{"formula": "SrCaO4", "sg": "C2", "xc": "MACE-MPA-0 (machine-learned potential)", "enthalpy of formation [eV atom⁻¹]": -2.1}